Simulation summary

Task: estimate the DFT-LDA result for cubic Laves phase YCo₂.
Answer: density of states within about 0.2 eV of the Fermi level 1.417 states/eV per atom and largest spin moment on one atom 0.000 μB